{"formula": "amorphous La2Si2O7", "case": "one triplet O2 molecule, at one cell's lowest site, centred 2.67 Å from the nearest atom of the undisturbed glass, closest contact O to O 2.65 Å", "xc": "r2SCAN on r2SCAN+rVV10 geometries", "remark": "not checked against measurements; a learned potential made the glass; the search can miss sites where the gas takes an electron or reacts", "gas insertion energy E_ins (w.r.t. the free gas, negative for binding) [eV]": 0.17}
{"formula": "3C-SiC", "case": "Sc substituting for Si, 3C polytype, charge 0, spin 1/2, about C3v symmetry, nucleus: Si with 4 C at 1.88 to 1.89 Å, 3.3 Å from the atom with the most spin, mean of 3 alike", "xc": "DFT-HSE06", "remark": "the isotropic part lacks core polarization", "²⁹Si isotropic hyperfine coupling constant [MHz]": 2.63, "b(²⁹Si) (A∥ = a + 2b) [MHz]": -0.38}
{"formula": "interstitial H in amorphous In2O3 (in cells of 150 atoms)", "case": "E_F at CBM, ½H2 as reference state, 150-atom structure no. 3", "xc": "DFT-HSE06", "remark": "a learned potential made the glass; not checked against measurements; the trap may ionise in a larger cell", "formation energy of a hydroxyl with two nearby trapped electrons at the most stable site in charge state -1 [eV]": 1.37}
{"formula": "HfSiO4", "sg": "I41/amd", "case": "Ni substituting for Hf, total spin moment of 3 μB in the -1 charge state and 2 μB in the -2 charge state", "xc": "DFT-HSE06", "remark": "such values missed their lab check", "emission FWHM at 0 K for electron capture in charge state -1 [eV]": 0.57, "full width at half maximum of the emission band at 0 K for hole capture at charge -2 [eV]": 0.49}
{"formula": "oxidation of the Ga–As bond in GaAs (modeled as the cluster Ga(OH)2(H2O)-AsH2) by H2O2 together with H3O⁺ in water", "case": "3 additional explicit water molecules, 1 M preassociated etchant, stepwise oxidation", "xc": "LC-ωPBE-D3(BJ)/SMD//B3LYP-D4", "remark": "this method missed its lab check; the change with temperature is unreliable; the metal has fewer neighbors than in many solids, so may react far more easily than its film; the metal may hold too few waters; ωB97M-V's barriers on metals are below measured ones", "log10 k (Eyring, per bond, k in s⁻¹, 80 °C, 1 M preassociated etchant)": -6.0}
{"formula": "zinc-blende InP", "sg": "F-43m", "case": "Be on In's site next to a vacancy of P, charge 0", "xc": "DFT-r2SCAN", "remark": "such values missed their lab check, which had only other elements; one k-point can split like atoms by about 0.3 eV", "average initial-state P 2p core-level shift (CLS, binding-energy scale) from pristine bulk for 2 atoms in the shell 4.4 Å from the defect center, higher in value of the shell's 2 environments [eV]": 0.19, "In 3d E_B(defective) − E_B(pristine) in the initial-state picture for an atom 4.9 Å from the defect centre [eV]": -0.03, "average change in indium 3d binding energy from its perfect-crystal value for 2 atoms 5.0 Å from the defect center (initial-state approximation) [eV]": -0.02, "In 3d E_B(defective) − E_B(pristine) in the initial-state picture for an atom 5.4 Å from the defect centre [eV]": -0.14, "P 2p E_B(defective) − E_B(pristine) in the initial-state picture for an atom 5.6 Å from the defect centre [eV]": 0.16}
{"formula": "V_O–N complex near the a-HfO2/a-In2O3 interface", "case": "depth in a-HfO2 = 2.0 Å, relative to interface 1", "xc": "HISS", "remark": "one site in one model; a lower state of another sort isn't counted; a lower structure may be missing; the defect moves or rebonds away from this site; includes a wider rearrangement of the stack; not checked against measurements", "binding energy E_b referenced to an isolated N atom, positive for a bound state, for the Fermi level at the middle of the amorphous In2O3 band gap [eV]": 4.68}
{"formula": "(0001) surface of β-Si3N4 bearing 6.0 NH2 and 6.0 NH per square nanometer", "case": "band of the antisymmetric N-H stretch of weakly hydrogen-bonded NH2 bonded to Si (3 modes per cell) at the reacting site before the step N-H* + Si(nPr)(OMe)3 → N-Si(nPr)(OMe)2* + MeOH, 1.5 nm² supercell", "xc": "DFT-PBEsol", "remark": "not checked against measurements; rough, from few k-points", "in-plane IR intensity per cell (x + y) [km/mol]": 110}
{"formula": "NH2 adlayer on Al-terminated D0_23 ZrAl3(110)", "case": "1.47 nm² surface supercell", "xc": "optB88-vdW//rev-vdW-DF2", "remark": "not checked against measurements", "adsorbate formation energy averaged over the layer, 0.7 nm⁻², with chemical potentials set by NH3(g) and H2(g) [eV]": -1.56, "adsorbate formation energy averaged over the layer, 2.0 nm⁻², with chemical potentials set by NH3(g) and H2(g) [eV]": -1.53, "adsorbate formation energy averaged over the layer, 4.1 nm⁻², with chemical potentials set by NH3(g) and H2(g) [eV]": -1.23, "adsorbate formation energy averaged over the layer, 6.1 nm⁻², with chemical potentials set by NH3(g) and H2(g) [eV]": -1.07}
{"formula": "low-cristobalite SiO2(101) carrying 4.9 single silanol (≡Si–OH) sites per nm²", "case": "etch step (*O)SiF(CH3)2 + H2O(g) → *OH + SiF(CH3)2(OH)(g) (H2O breaking the last Si-O back bond), 1.63 nm² supercell", "xc": "HSE06-D3(BJ)//r2SCAN+rVV10 with a ωB97M-V cluster correction", "remark": "not checked against measurements", "adsorption energy ΔE_ads of the unreacted species (more negative = more strongly bound) [eV]": -0.65, "reaction energy ΔE_r (free reactants → free products) [eV]": 0.52, "energy of the adsorbed products relative to the separated reactants [eV]": -0.30, "E_des of the gaseous product [eV]": 0.82}
{"formula": "Ir(111) with one fcc-bound O atom per four top-layer Ir atoms (2×2 periodicity)", "case": "O atom (bonded to H and C, and to Ir of the surface; donating an H bond to O) of intact adsorbed tBuOH, adsorbed at a surface density of 0.98 × 10¹⁴ per cm²", "xc": "RPBE ΔSCF on r2SCAN+rVV10 geometries", "remark": "its lab check passed, but had no case like this", "BE(O 1s) relative to the Fermi edge with single-line experimental calibration [eV]": 532.31}
{"formula": "C migration toward the surface in the Al-terminated γ-TiAl(110) slab", "case": "indices of the four-atom cell, 1.5 C atoms/nm², from its most stable site 2.15 to 5 Å deep to that up to 2.15 Å deep", "xc": "RPBE on rescaled rev-vdW-DF2 geometries", "remark": "not checked against measurements; a whole plane shifted sideways, so it may depend on the slab's size", "E_a (overall, without ZPE) [eV]": 2.28}
{"formula": "w-AlN", "case": "Ca substituting for Al neighboring a missing N atom, charge -2, atom: N with 3 Al at 1.82 to 1.84 Å and 1 Ca at 2.23 Å, 2.2 Å from the defect", "xc": "PBEsol ΔSCF on r2SCAN geometries", "remark": "such values missed their lab check", "binding-energy shift of the N 1s photoemission peak from its position in the defect-free material [eV]": -1.84}
{"formula": "non-crystalline InGaZnO4 formed by cooling at 3 kelvin per picosecond", "case": "Zn atom (bonded to 4 O; 3.03 Å from the defect) at an O vacancy (charge +2; the missing O was bonded to 1 Ga and 2 Zn; nearest metals Zn at 2.2 Å, Ga at 2.7 Å, Zn at 2.8 Å, Zn at 3.0 Å and Ga at 3.5 Å)", "xc": "HSE06 on r2SCAN geometries", "remark": "such values missed their lab check; a learned potential made the glass; includes a lasting rearrangement of the glass", "⁶⁷Zn C_Q [MHz]": 29.1}
{"formula": "bare NiSi (010) substrate (Pnma axes, b < a, c)", "case": "Ti atom (bonded to 4 I, and to 3 Si and 4 Ni of the surface) of intact adsorbed TiI4, adsorbed at a surface density of 0.89 × 10¹⁴ per cm²", "xc": "r2SCAN ΔSCF on r2SCAN+rVV10 geometries", "remark": "its lab check passed, but had no case like this; the thin slab distorts; the surface is metastable, as it has a lower form; partly dissociated, with a bond stretched by over 18%; its calibration, in a metal, may not carry over; at best metastable, as a reacted form is lower; less sure for a transition metal in a compound", "BE(Ti 2p3/2) relative to the Fermi edge with single-line experimental calibration [eV]": 454.50}
{"formula": "monoclinic ZrO2", "sg": "P21/c", "case": "C on O's site next to Y on Zr's site, charge 0, spin 1/2, on the O site with 3 Zr at a mean 2.09 Å, about C1 symmetry, nucleus: Zr with 7 O at 2.04 to 2.28 Å, 3.17 Å from the atom with the most spin", "xc": "PBEsol on HSE06 geometries", "remark": "the isotropic part is numerically unsure by about 3 MHz; the isotropic part lacks core polarization", "⁹¹Zr Fermi contact term A_iso [MHz]": -18.2}
{"formula": "the reactant complex of the gas-phase ligand exchange MoHCp(CO)3 + Zn(C2H5)2 → Mo(C2H5)Cp(CO)3 + ZnH(C2H5)", "case": "singlet", "xc": "r2SCAN-D4//ωB97X-D3(BJ)", "remark": "not checked against measurements", "enthalpy minus the summed enthalpies of the isolated reactants, all at 298 K [kJ/mol]": -23.6}
{"formula": "amorphous phase of In-Ga-Zn-O with 1:4:1 cation stoichiometry", "case": "In atom (bonded to 6 O; 3.44 Å from the defect) at an O vacancy holding one H (charge -1; as H on metal; the missing O was bonded to 3 Ga; nearest metals Ga at 1.7 Å, Ga at 1.7 Å, Ga at 1.7 Å, Ga at 3.5 Å and Ga at 3.7 Å)", "xc": "DFT-r2SCAN", "remark": "not checked against measurements; a learned potential made the glass; metals trap two of the electrons, and in HSE06 such forms are almost never as stable as charge +1; without the cell's charged background, about 0.2 eV higher per unit of positive charge; with the core hole its sign may differ", "initial-state In 1s binding energy relative to the average for indium in the defect-free film [eV]": -0.41, "initial-state In 1s core-level shift (CLS) from the same atom's binding energy in the pristine structure [eV]": -0.07}
{"formula": "hydroxylated α-Al2O3(0001) surface with 15.3 bridging OH groups per nm²", "case": "Cl atom (in Cl3Ta; bonded to Ta) of the adsorbed product of the step O-H* + O-TaCl4* → (O)2TaCl3* + HCl (earlier: TaCl5 binds at O-H and loses Cl as HCl), adsorbed at a surface density of 0.73 × 10¹⁴ per cm²", "xc": "r2SCAN+rVV10", "remark": "the product may have lower forms", "r(Cl-Ta) [Å]": 2.30, "Δz above the uppermost heavy atom of the adsorbate-free surface [Å]": 2.8}
{"formula": "amorphous phase of In-Ga-Zn-O with 3:1:1 cation stoichiometry", "case": "In atom (bonded to 6 O at 2.08 to 2.35 Å), quenched structure 7, no defects", "xc": "r2SCAN with semicore states", "remark": "such values missed their lab check, which had only other elements; a learned potential made the glass", "¹¹⁵In NMR quadrupolar coupling parameter C_Q [MHz]": 166}
{"formula": "B/Ta(100) (single adatom)", "xc": "RPBE", "remark": "the same calculation in r2SCAN+rVV10 missed its lab check on barriers", "lowest-barrier direction's hop activation energy [eV]": 2.010}
{"formula": "B2H6 on unpassivated GaN(10-10)", "case": "undissociated, 1.01 molecules/nm²", "xc": "r2SCAN+rVV10", "remark": "at best metastable, as a reacted form is lower in r2SCAN+rVV10", "net atoms-in-molecules (Bader) charge on the adsorbate [e]": 0.01, "E_vac(after adsorption) − E_vac(before adsorption) [eV]": -0.47}
{"formula": "hexagonal La2O3", "case": "Cu substituting for La, total spin moment of 1 μB in the +1 charge state and 0 μB in the 0 charge state", "xc": "HSE06 + one-dimensional multiphonon theory", "remark": "it has rearranged away from the named sites; the same atoms are lower as another defect; the host also self-traps holes; from an extrapolated curve; such values missed their lab check badly, and real capture can be far faster", "direct multiphonon hole capture cross-section at 300 K, charge state 0 [cm²]": 2.3e-15, "direct multiphonon hole capture cross-section at 150 K, charge state 0 [cm²]": 2.8e-15, "direct multiphonon hole capture cross-section at 450 K, charge state 0 [cm²]": 2e-15, "hole trapping coefficient at 300 K via direct multiphonon emission, trap charge state 0 prior to capture [cm³/s]": 1.8e-08, "E_a(σ_p) near 300 K, q = 0 before capture [eV]": -0.01}
{"formula": "amorphous Ga2O3", "case": "Ga atom (with a share of the trapped electrons; neighbours O at 1.90, 1.90 and 1.94 Å; H at 2.13 Å; nearest metal Ga at 2.41 Å; 1.68 Å from the defect) at an O vacancy holding one H (charge -1; as H on metal; the missing O was bonded to 3 Ga; nearest metals Ga at 1.7 Å, Ga at 1.7 Å, Ga at 2.0 Å, Ga at 3.3 Å and Ga at 3.3 Å)", "xc": "LAK ΔSCF on r2SCAN geometries", "remark": "not checked against measurements; a learned potential made the glass; metals trap two of the electrons; without the cell's charged background, about 0.2 eV higher per unit of positive charge", "Ga 2p core-level shift (CLS) from the mean Ga binding energy in the pristine film [eV]": -1.01}
{"formula": "oxidation of the Si–Sn bond in the SiGeSn cluster model SiF3-SnH3 by HO2⁻ in water", "case": "with 3 extra water molecules treated explicitly, 1 mol L⁻¹ etchant, oxidation via a multistep mechanism", "xc": "ωB97M-V/SMD//B3LYP-D4", "remark": "this method missed its lab check", "Gibbs energy of the seventh transition state relative to the separated reactants (Sn-O forms, Si-Sn breaks, O-O breaks and 3 H transfers, 25 °C) [kJ/mol]": -19.7}
{"formula": "the intermediate in the aqueous cleavage of the Ge-Si bond of GeH(SiH3)2-SiH3 (a cluster model of SiGe) by water (helped by NH3)", "case": "3 further explicit waters, etchant at 1 mol/L, direct path with no adduct; at this point: with the bond broken and a new group on the center", "xc": "B3LYP-D4/C-PCM", "length of the Ge–Si bond to the leaving group [Å]": 4.144, "internuclear separation R(Ge–O) of the new bond [Å]": 1.848, "∠(new bond, bond to LG) [°]": 50}
{"formula": "GaP", "sg": "F-43m", "case": "recoil event initiated on the gallium sublattice, primary knock-on atom with 4 bonds to phosphorus, 0 K simulation cell of 144 atoms, launched roughly 3° off [110] and 38° from head-on toward a bonded neighbor, launch line passing 0.2 Å from the gallium atom 3.9 Å ahead", "xc": "r2SCAN molecular dynamics", "highest kinetic energy reached by any atom except the primary knock-on atom after a recoil of 6.91 eV [eV]": 1.4, "highest kinetic energy reached by any atom except the primary knock-on atom after a recoil of 8.29 eV [eV]": 1.6, "highest kinetic energy reached by any atom except the primary knock-on atom after a recoil of 9.95 eV [eV]": 2.1, "highest kinetic energy reached by any atom except the primary knock-on atom after a recoil of 11.9 eV [eV]": 2.2, "highest kinetic energy reached by any atom except the primary knock-on atom after a recoil of 13.1 eV [eV]": 2.5, "highest kinetic energy reached by any atom except the primary knock-on atom after a recoil of 14.3 eV [eV]": 2.6}
{"formula": "MgO", "sg": "Fm-3m", "case": "B substituting for Mg neighboring B substituting for Mg, charge -1, spin 1/2, about C2v symmetry, nucleus: O with 5 Mg at 1.91 to 2.06 Å, 2.54 Å from the atom with the most spin, mean of 2 alike", "xc": "DFT-HSE06", "¹⁷O A-tensor eigenvalue of smallest magnitude [MHz]": -90.2, "¹⁷O A-tensor eigenvalue of intermediate magnitude [MHz]": -91.3, "oxygen-17 hyperfine interaction tensor eigenvalue farthest from zero [MHz]": -127, "core spin-polarisation contribution to A_iso(¹⁷O) [MHz]": 8.23}
{"formula": "TiO2 (anatase, 16 f.u.) with Nd on 1 of the Ti sites and 1 H in interstitial positions", "case": "stress-free Pm cell, most stable ordering found, in the frame of the ideal anatase cell with a ≤ b", "xc": "DFT (LDA)", "remark": "the same calculation in PBEsol on the r2SCAN+rVV10 structure missed its lab check", "optical dielectric constant ε_opt (E ∥ a)": 6.56, "high-frequency dielectric constant along b": 6.36, "clamped-ion dielectric constant in the c direction": 5.89}
{"formula": "interstitially incorporated Sn in amorphous Ta4N5", "case": "inserted into the largest voids, then relaxed, average over sites", "xc": "DFT-r2SCAN", "remark": "this method missed its lab check; a learned potential made the glass; other atoms move most in some hops; single hops understate the barrier to diffusion", "lowest single-hop migration barrier [eV]": 2.06}
{"formula": "reaction NbCl5* → NbCl4* + Cl* on Si-terminated NbSi2(10-12) precovered with 7.8 Cl per nm²", "case": "1.53 nm² surface supercell", "xc": "RPBE//rev-vdW-DF2", "remark": "the layer has a lower arrangement that the search missed; the saddle has no imaginary mode on a rigid slab; the surface itself rearranges; the layer rearranges into a higher form than its reference, and a lower one may exist; it binds differently on the clean surface", "change in transition-state energy from the clean surface, with both energies relative to the gas [eV]": 5.73}
{"formula": "monoclinic HfO2", "sg": "P21/c", "case": "In on Hf's site next to interstitial Cu, charge +1, spin 1/2, about C1 symmetry, nucleus: Hf with 7 O at 2.05 to 2.22 Å and 1 Cu at 2.58 Å, 2.58 Å from the atom with the most spin", "xc": "DD-PBE0 on HSE06 geometries", "remark": "hardly checked against measurements for such a metal; the isotropic part lacks core polarization", "isotropic component of the ¹⁷⁷Hf hyperfine tensor [MHz]": -5.16, "¹⁷⁷Hf dipolar HFC A_dip (A∥ = A_iso + 2A_dip) [MHz]": -0.29}